At the M06-2X level, Al6PAs5 (P-4m2, no. 115) shows a computed direct band gap of 4.143 eV.

According to M08-SO, Cs2RbAlCl6 (Fm-3m, no. 225) has a computed direct band gap of 8.111 eV.

At the vdW-DF2 level, SrHfV2O8 (C2/m) shows a computed direct band gap of 2.863 eV.

At the HISS level, Cd2Zn2SeS3 (C2, no. 5) shows a computed direct band gap of 2.865 eV and a directional harmonic mean hole mass ⟨1/mh*⟩⁻¹ of 0.375 m₀.

According to PBE0, RbCsI2Se6 (Pm, no. 6) (remark: doubtful) has a computed direct band gap of 1.470 eV.

At the B1WC level, GeSiO4 (Cmmm, no. 65) shows a computed direct band gap of 4.918 eV.

At the PBE0 level, AlZn2SbSO5 (P1, no. 1) (fixed ScZn2SbSO5 cell) shows a computed direct band gap of 2.431 eV.

According to SOGGA11-X, LiBaBi (P63/mmc) has a computed direct band gap of 2.395 eV.